Simulation summary

1. amorphous SiO2 with 4.1 OH per nm², carrying the product of O-H* + RuCpEt(CO)2 → O-Ru(C5H5)(CO)2* + C2H6, reaction Ru(C5H5)(CO)2* + H2 → RuH(CO)2* + CpH, supercell area 1.45 nm², p_gas = 10 Pa: transition-state theory on HSE06-D3(BJ)//r2SCAN+rVV10 (remark: not checked against measurements; one patch of a glass that a learned potential made; the precursor's own reaction is doubtful; the slab has a lower form; with estimated vibrations) log10 of the surface reaction rate constant relative to the adsorbed state, k in s⁻¹, T = 250 °C -6.4